| compound | space group | functional | result |
|---|---|---|---|
| In2AgSn2 | P3m1, No. 156 | r²SCAN | volumetric mass density 7.237 g/cm3; mean distance to the closest neighbouring atom 2.893 Å; lattice parameter along the a axis 4.510 Å; unit-cell edge length c 7.491 Å; avg. NN distance at the In site (11 neighbors) 3.390 Å |
| Zn2SnSe4 | I-4, No. 82 | GGA-PBEsol | electron effective mass 0.10 m0 |